{"formula": "tetragonal scandium orthotantalate", "sg": "#88", "case": "[110]–[001] shear strain: +1.12%", "xc": "r²SCAN", "remark": "doubtful: the result may have an error that comes from the set-up or the analysis", "m_e* [mₑ]": 1.74}
{"formula": "rhombohedral In3GaO6", "sg": "#146", "case": "(0001)-plane biaxial strain: -2.4%", "xc": "SCAN", "m_e* [mₑ]": 0.21}